Calculated properties

r2SCAN+rVV10 run on brannerite-type MgV2O6 (C2/m), (111) surface finished: specific surface energy = 0.9 J/m^2
r2SCAN+rVV10 run on La4Ru (#141) finished: shear modulus = 16 GPa, modulus of elasticity = 41 GPa
r2SCAN run on Zr3N4 (Cmcm), neutral N vacancy finished: vacancy-induced change in total magnetic moment = 0.53 μ_B
r2SCAN+rVV10 run on CaSnO2 (#59) finished: cell volume per atom = 18 Å³ per atom